ZnPt₂RhO₆ (Cmmm) by vdW-DF-cx (remark: doubtful: the k-mesh, or the interpolation on it, may be too coarse) → maximum spin magnetic moment on a single atom 0.197 Bohr magnetons
(110) Ni₄Cr surface (I4/m), 3.9 Å film by HLE17 → electronic density of states near the Fermi level (within about 0.2 eV) 1.596 states/eV per atom